Calculated properties

Compound & Symmetry & System & Method & Result \\
\hline
FeRh$_{4}$Si$_{2}$(0001) & No. 166 & film thickness 6.6 Å & PBEsol & E$_{vac}$ − E$_{F}$ 4.55 eV \\
Y$_{3}$PtPd$_{2}$In$_{3}$ & No. 157 & - & PBEsol & D(E) averaged from about 0.4 eV below to about 0.4 eV above E$_{F}$ 0.638 states/eV per atom \\